DFT results

1. surface-fluorinated monoclinic HfO2(001) bearing 7.6 bridging fluorine atoms per square nanometer, Si atom (in F3Si; bonded to 3 F, and to O of the surface) of reacted SiF4 (split into F3Si (on Hf and O) and F (on Hf)), at a coverage of 0.95/nm²: r2SCAN on r2SCAN+rVV10 geometries (remark: one of several forms of this termination; the surface is metastable, as it has a lower form; other products may be lower) ground-state QTAIM charge of Si 3.25 e, final-state partial charge on Si from Bader analysis, including the charge of the core hole 3.57 e, Bader electrons gained by the adsorbate upon core-hole creation (overestimates the charge transfer) 0.30
2. pristine Mo(100) after an uptake of 15.2 N atoms nm⁻², recoil ejection of N from the surface, PKA: outermost N with 3 N–Mo bonds to the surface, E_PKA = 8.299 eV, direction: outward normal, cell: 0.79 nm², temperature: 0 K, one trajectory: r2SCAN molecular dynamics force pulling the N atom back toward the surface at 5.23 fs 5.81 eV/Å, force pulling the N atom back toward the surface at 11.76 fs 6.07 eV/Å, force pulling the N atom back toward the surface at 21.47 fs 2.11 eV/Å, force pulling the N atom back toward the surface at 32.94 fs 0.95 eV/Å, force pulling the N atom back toward the surface at 52.46 fs 0.33 eV/Å
3. O_i defect in amorphous In-Ga-Zn oxide, cation ratio In:Ga:Zn = 10:1:1, mean value over the sites: HSE06 (relaxed in HSE06) (remark: a learned potential made the glass; not checked against measurements, and a related check on crystals missed) E_CBM - E(0/−1) 0.25 eV
4. initially bare W(110), after adding 7.1 Cl per nm², one impact of a neutral 25 eV Ar atom, incident along the normal, aimed at a point 0.1 Å from the highest atom, which is Cl, on a line that passes 0.08 Å from Cl 1.9 Å above the top and 1.30 Å from W 0.1 Å below the top, slab at 0 K, at the moment of the greatest force on the projectile: PBEsol on r2SCAN geometries (remark: not checked against measurements; one trajectory, not a mean) potential energy V (zero for the slab at rest with the projectile far away) 11.70 eV
5. hexagonal Ti3SiC2 in P63/mmc, No. 194, Pt(i) migration: r²SCAN net Bader charge of the Pt atom in the transition state -2.05 e, transition-state platinum magnetic moment 0 Bohr magnetons, transition-state relaxation volume 14.7 Å3, nearest platinum-silicon distance at the transition state 2.26 Å, nearest platinum-titanium distance at the transition state 2.48 Å
6. SiCO glass without hydrogen (carbon content 9 at.%, represented by Si42C10O64), reaction Si-C + CH3OH → Si-OCH3 + H-C of one molecule with one Si-C bond, at one 2.05 Å bond picked for a low transition state, with the attacked Si bonded to 2 O and 2 C, and the leaving C to 4 Si at angles of 100°, 101° and 113° to the bond, in the product: r2SCAN+rVV10 (remark: the glass is a bond-switching model) net Bader charge of the silicon atom under attack 3.12 e, leaving C Bader charge -2.13 e, AIM charge on the oxygen atom from the reactant molecule -1.38 e, Bader effective charge of the H atom that undergoes transfer 0.05 e
7. TiN(001)/amorphous SiO2/TiN(001) with an excess of 1.7 O atoms nm⁻², N atom (bonded to 6 Ti at 2.05 to 2.20 Å; bonded to the added Ti; in the electrode's outer plane) at Ti on Si's site (2.1 Å into the amorphous SiO2 from the electrode's outer plane) in a stack: LAK ΔSCF on r2SCAN geometries (remark: atoms' shifts narrowly missed their lab check; one small model of the interface) N 1s BE (vs. E_F, calibrated to one measured line) 397.32 eV, ΔE_B(N 1s) relative to the electrode-interior average without the defect 0.15 eV
8. pristine RuAl(110), surface Ru atom (bonded to 6 Al and 4 Ru, and to C and Co of the adsorbate; level with the adsorbate-free surface's top heavy atom) beside intact adsorbed dicobalt hexacarbonyl tert-butylacetylene, at a coverage of 1.00/nm²: r2SCAN+rVV10 (remark: partly dissociated, with a bond stretched by over 18%; at best metastable, as a reacted form is lower) length of the shortest ruthenium–aluminum bond 2.51 Å, d_max(Ru–Al) 2.65 Å, min. Ru-Ru bond distance 2.90 Å, upper end of the Ru–Ru bond-length range 3.03 Å, Ru(surface)-C(adsorbate) bond distance 1.98 Å, Ru(surface)-Co(adsorbate) bond distance 2.53 Å
9. OH-terminated monoclinic ZrO2(001) (7.5 bridging OH nm⁻²), band of the Mo-O stretch of O bonded to Mo and Zr (one mode per cell) at the reacting site after the step O-H* + MoO2Cl2 → O-MoO2Cl* + HCl, in-plane cell area of 1.1 nm²: PBEsol (remark: such values missed their lab check in r2SCAN+rVV10; the product may have lower forms) harmonic vibrational frequency 858 1/cm
10. gaseous Ir(CH2CHCH2)(NH2)2(CO)3: ωB97X-D3(BJ) molecular dipole moment 3.05 D
11. bare Ge(100), with buckled dimers (p(2×2)), Mg atom (bonded to 7 C, and to Ge of the surface) of intact adsorbed MgCp2, coverage 0.78 per nm²: HSE06 ΔSCF on r2SCAN+rVV10 geometries (remark: not checked against measurements; partly dissociated, with a bond stretched by over 18%) Mg 2p3/2 BE shift referenced to Mg bonded to 10 C in the free bis(cyclopentadienyl)magnesium molecule -1.37 eV
12. quartz-type GeO2, Ar(i) migration, path: the lowest for long-range travel along one line, charge 0: HSE06 (remark: not checked against measurements) E_m 0.18 eV, migration volume ΔV_m = ∂E_m/∂P 2.2 Å3, rate of change of the diffusion barrier with equibiaxial tensile strain in the (001) plane -15 meV/%, (∂E_m/∂ε)_min over orientations, uniaxial stress along [100], tension positive -69 meV/%, max. dE_m/dε over orientations (uniaxial stress ∥ [100], tensile ε > 0) 26 meV/%